PET-MAD-S 1.6 (machine-learned potential) run on monoclinic InAlGaSb3 in Cm finished: volume = 31 A^3/atom